Crystal, Symmetry, Case, Method, Remark, Result, experiment
ringwoodite (Mg₂SiO₄), -, -, HSE06 hybrid DFT, -, computed E_gap 6.98 eV, "Mg2SiO4 (forsterite, olivine, Pnma): band gap = 8.8 eV (approximate)"
SrFe₂O₄, No. 62, element: Sr, "harmonic phonons in HSE06 (as a correction to r²SCAN's, with PBEsol+U's Born charges)", -, "lowest zone-center optical phonon frequency (HSE06, imaginary shown as negative) 77 cm^-1; HSE06 hybrid-functional frequency of the top Gamma-point mode excluding the LO shift 615 cm^-1; lowest phonon frequency at cell-doubling wavevectors (HSE06, negative if imaginary) 56 cm^-1; largest imaginary phonon frequency (HSE06, given as negative, 0 if none) 0 cm^-1; maximum phonon frequency (HSE06) 625 cm^-1; mean phonon wavenumber at the HSE06 level 321 cm^-1", -
La₃YCr₄O₁₆, No. 1, -, r²SCAN+U, -, site magnetic moment (max.) 0.78 μB; magnetization 0.15 T; E(lowest non-FM order) − E(FM) 1 meV per magnetic atom, -
Cd₅P₂I₄ (150) surface, No. 21, -, r²SCAN+rVV10, -, specific surface energy 0.40 J/m2, -
Ti₂NbHgB₄, No. 187, spin-orbit: if heavy, "Ziman's formula (on r²SCAN's electron-phonon coupling, with PBEsol's spin-orbit correction)", -, (1/ρ)(dρ/dT) of the phonon-limited resistivity at 300 K in r2SCAN with any SOC correction 0.422 % per K, -
Ni₃MnO₄, No. 65, -, r²SCAN+U, -, crystallographic density Dx 6.40 g/cm³; E_hull (compound itself excluded from the hull) 15 meV per atom, -
A15 W₃Si, No. 223, -, r2SCAN meta-GGA, -, "degree of current spin polarization (negative when minority-spin dominated) 0.00 %; minimum directional plasma frequency 6.02 eV; maximum plasma frequency over all directions 6.02 eV; bulk resistivity times mean free path, ρ0λ 10.0 10⁻¹⁶ Ω m²; minimum ρλ over the transport axes 10.0 10⁻¹⁶ Ω m²; ρλ along the worst axis 10.0 10⁻¹⁶ Ω m²", -
KZnInSbAs (201) surface, No. 62, -, r²SCAN+rVV10, may be polar, specific surface energy 0.61 J/m2, -
MnGeN₂, No. 122, temperature: 300, Boltzmann equation in r²SCAN, without scattering by spins, "average lattice thermal conductivity at 300 K (r2SCAN) 54.5 W/mK; lowest directional κL at 300 K (r2SCAN, phonon BTE) 49.25 W/mK; anisotropy factor κ_lat(max)/κ_lat(min) at T = 300 K from the BTE with the r2SCAN meta-GGA 1.32", -
ordered Hf₀.₅Ti₀.₅SnO₃, No. 146, -, HSE06 hybrid DFT, -, magnetic moment per atom 0.00 Bohr magnetons per atom, -
Ba₂Mg(BO₃)₂, No. 166, -, r²SCAN0, -, εs 10.7, -
NiAs-type VP, -, -, r2SCAN meta-GGA, -, bulk elastic modulus 122 GPa, -
Hg₂MoO₄, No. 14, -, "an independent-particle absorption spectrum (r²SCAN, shifted to HSE06's gap)", -, computed energy of the absorption threshold above the fundamental gap 0.08 eV; birefringence value (Δn) at λ = 589 nm 0.274; index of refraction n for 589 nm light 2.22, -
Ti₂V₄C₅, No. 12, -, r2SCAN meta-GGA, -, cell volume per atom 10.1 A^3/atom, -
ThCuPSe, P3m1, -, r2SCAN meta-GGA, -, computed E_gap 1.27 eV, -
InAl₄Bi₂Sb₃ (0001) surface, No. 160, -, r²SCAN+rVV10, may be polar, specific surface energy 0.81 J/m2, -
Ra2HfTiO6, Fm-3m, -, HSE06 hybrid DFT, -, computed E_gap 3.97 eV, -
VWReS₆, No. 176, -, r²SCAN+rVV10, -, crystallographic density Dx 6.35 g/cm³; E_hull (compound itself excluded from the hull) -2 meV per atom; atomization energy per atom 5.34 eV per atom, -
Sn₅W₂S₁₃, No. 149, -, HSE06+D3, -, computed E_gap 0.41 eV, -
PbZnO₂, No. 61, -, r2SCAN meta-GGA, -, formation energy -1.34 eV per atom, -
RhSiTe, No. 61, -, HSEsol, -, cell volume per atom 18.3 A^3/atom, -
PtSn3O8, Cmmm, temperature: 300, Boltzmann equation in r²SCAN, -, "average lattice thermal conductivity at 300 K (r2SCAN) 37.7 W/mK; lowest directional κL at 300 K (r2SCAN, phonon BTE) 31.57 W/mK; anisotropy factor κ_lat(max)/κ_lat(min) at T = 300 K from the BTE with the r2SCAN meta-GGA 1.55; mean fractional phonon linewidth at T = 300 K from r²SCAN Boltzmann transport calculations 0.61 %; fraction of the phonon thermal conductivity carried by interband tunneling at 300 K (r2SCAN BTE) 0.67 %", -
Ni₂GaSi₂, No. 194, -, r2SCAN meta-GGA, -, modulus of rigidity (G) 60.2 GPa; modulus of elasticity 159 GPa, -
Pd₅BH₄, No. 12, -, isotropic Eliashberg theory in r²SCAN, -, r2SCAN superconducting transition temperature from isotropic Eliashberg theory 1.1 K, -
HfMo₂O₈, No. 166, -, r²SCAN+rVV10, -, cell volume per atom 19.6 A^3/atom, -
BeGaNS, No. 156, -, HSE06 hybrid DFT, -, "minimum vertical separation between the two lowest conduction bands near the CBM (HSE06, up to 5 eV) 1.39 eV", -
ZnAl₂SiN₄, No. 31, -, DD-r²SCANH with spin-orbit coupling, -, energy by which the lowest direct gap exceeds the band gap with the DD-r2SCANH functional 0.14 eV, -
SrAlGeO3(BO3), P-3, -, PBE0, -, cell volume per atom 11.4 A^3/atom, -
Lu2CuO4, I4/mmm, -, r²SCAN+U, -, computed E_gap 1.10 eV, -
ScSiTe₃ (0001) surface, No. 148, -, r²SCAN+rVV10, -, specific surface energy 0.14 J/m2, -
Li₂WN₂, No. 194, temperature: 300, r2SCAN meta-GGA, -, "lattice contribution to the thermal conductivity at 300 K, maximized over direction (Boltzmann equation, r2SCAN functional) 81.11 W/mK; r2SCAN-BTE orientationally averaged lattice thermal conductivity at 300 K in the isotopically pure limit 61.53 W/mK; proportion of heat-carrying phonon scattering due to four-phonon interactions in an r2SCAN BTE calculation at 300 K 3.7 %; cutoff MFP giving half of the total lattice thermal conductivity at 300 K by the BTE with the r2SCAN meta-GGA 111.2 nm; BTE-calculated LTC along the a axis at 300 K using r2SCAN 81.11 W/mK; κph(300 K) parallel to b from the Peierls–Boltzmann equation at the r²SCAN level 81.11 W/mK", -
2H-SiC, P63mc, -, r²SCAN+rVV10, -, modulus of rigidity (G) 201 GPa; modulus of elasticity 467 GPa, "SiC (hexagonal (α)): shear modulus = 192 GPa (ceramic, 293 K, high purity, hot-pressed powder); SiC (hexagonal, P63mc): Young's modulus = 480 GPa (293 K)"